Calculated properties

orthorhombic Hg-Li compound Hg9Li in Pmmm, No. 47, on the lattice of Ag9Li by HISS → calculated band gap 0.00 eV
cubic Ag-Al compound AgAl in P2_13, No. 198 by HSE06 → calculated band gap 0.00 eV
tetragonal Sc-Pd-Ni compound ScPd2Ni in P4/mmm, No. 123, spins alternating (001) planes by BEEF-vdW → calculated band gap 0.00 eV
trigonal cadmium sulfide (CdS) in P3m1, No. 156 by PBEsol → calculated band gap 1.05 eV [observed: CdS (phase not stated): band gap 2.4 eV (bulk macrocrystals)]
tetragonal diiron boride (Fe2B) in I4/mcm, No. 140, -1.2% biaxial strain in the (001) plane by r2SCAN+rVV10 → calculated band gap 0.00 eV [observed: unstrained Fe2B (I4/mcm): band gap 0 eV (a metal, no gap)]
orthorhombic magnesium manganese oxide MgMnO3 in Cmcm, No. 63 by HSE06 (remark: not the ground state) → calculated band gap 2.77 eV
BeCd3SeTe3 in Amm2 by HSE06 → calculated band gap 1.76 eV
BaInSiF in P4/nmm by HSE06 → calculated band gap 0.00 eV
trigonal Ga2B2N3As in P3m1, No. 156 by LDA → calculated band gap 0.00 eV
ZrSn3S5Te3 in P3m1, at 1 GPa by TM → calculated band gap 0.00 eV
trigonal Hf3SnS5Se3 in P3m1, No. 156 by HSE06 → calculated band gap 1.21 eV
triclinic C20H17N3O3 in P1, No. 1, at 4 GPa by HSE06+D3 → calculated band gap 4.03 eV
CrMo7 in P4/mmm by r2SCAN → calculated band gap 0.00 eV
ZnV2O4 in I41/amd by AM05 → calculated band gap 0.00 eV
rhombohedral SiCl3 in R-3, No. 148 by HSEsol → calculated band gap 6.30 eV
tetragonal Zr-Ga-Al compound ZrGaAl2 in P4/mmm, No. 123 by r2SCAN+rVV10 → calculated band gap 0.00 eV
SnGeSi4N8 in Pm by r2SCAN → calculated band gap 3.34 eV
CuC2N3 in Cmcm, +3.6% shear strain between [001] and [100] by DD-RSH-CAM → calculated band gap 4.59 eV
orthorhombic yttrium gold arsenide Y3Au4As4 in Immm, No. 71 by optB86b-vdW → calculated band gap 0.00 eV
rhombohedral Re-Cr-Mn compound Re2CrMn3 in R-3m, No. 166 by HSE12s → calculated band gap 0.00 eV
rhombohedral Sb2Te3 in R-3m, +3.38% shear strain between [1-100] and [0001] by r2SCAN+rVV10 → calculated band gap 0.22 eV [observed: unstrained Sb2Te3 (tetradymite, R-3m): band gap 0.3 eV (298 K)]
triclinic C10H6Se2 in P-1, No. 2 by HSEsol → calculated band gap 3.05 eV
cubic Mn-Ni compound MnNi7 in Im-3m, No. 229, on the lattice of MnFe7 by HSE06 → calculated band gap 0.00 eV
triclinic C4H9NO2S in P-1, No. 2 by GW (G0W0 from PBEsol) → calculated band gap 7.45 eV
monoclinic InAl5As5Sb in Cm, No. 8, -0.8% uniaxial strain along [010] by WC → calculated band gap 0.88 eV
rhombohedral KRb2Ag3BiSb in R3m, No. 160 by HSE06 → calculated band gap 1.75 eV
AlGaV2O8 in Cm by HSE06 → calculated band gap 3.69 eV
tetragonal Mg-Au-In compound MgAu4In2 in I4/mmm, No. 139 by HSE06 → calculated band gap 0.00 eV
trigonal cobalt palladium germanide Co3Pd2Ge3 in P3m1, No. 156, on the lattice of Co3Pd2Ni3 by PBEsol → calculated band gap 0.00 eV
marcasite iron disulfide, +2.4% uniaxial strain along [010] by HSE06 → calculated band gap 2.21 eV
trigonal ordered SnS0.5Se1.5 in P3m1, No. 156, on the lattice of W2SSe3 by HSE06+D3(BJ) → calculated band gap 0.00 eV
Li4Ga2Al2Se3S5 in P1 by HSE06 → calculated band gap 4.15 eV